DFT results

[HSE06+D3] orthorhombic carbon diselenide (CSe2) (#64), external pressure of 6 GPa: atomic volume = 21.1 Å³/atom